First-principles data

| formula | symmetry | case | method | E_form [eV] |
|---|---|---|---|---|
| CaCdF₄ | R3̄m, #166 | neutral cadmium antisite on the calcium site (CdCa), 24 atoms per supercell, pure elements as reference | GGA-PBEsol | 5.4 |